rhombohedral Rb4Pt3S5 in R3c, rhombohedral
functional: r2SCAN meta-GGA
formation enthalpy: -1.0 eV atom⁻¹

tetragonal Be11CrO12 in P4_2/mmc, tetragonal
functional: r2SCAN+U
formation enthalpy: -2.9 eV atom⁻¹

orthorhombic SrSbSe2F in Pca2_1, orthorhombic
functional: r2SCAN+rVV10
formation enthalpy: -1.9 eV atom⁻¹

hexagonal Tc2OsC in P-6m2, hexagonal
functional: DFT (PBEsol)
formation enthalpy: -0.1 eV atom⁻¹

monoclinic Be3TiO5 in P2_1, monoclinic
functional: r2SCAN meta-GGA
formation enthalpy: -2.9 eV atom⁻¹

monoclinic NbVTe2Cl6O2F8 in Pm, monoclinic
functional: r2SCAN+rVV10
formation enthalpy: -2.1 eV atom⁻¹

monoclinic Bi(OH)Te·2H2O in Cm, monoclinic
functional: optB86b-vdW
formation enthalpy: -0.9 eV atom⁻¹

Cs6CdTl6Pb6 in R-3
functional: r2SCAN meta-GGA
formation enthalpy: -0.2 eV atom⁻¹